With rVV10, we obtain for Ru4CoNi5 in P2/m, #10 (remark: doubtful: it includes the strain energy of another functional's geometry) an energy of mixing from Ru2Co3 and Ru2Ni3 in the R-3m structure of 2.299 meV/atom.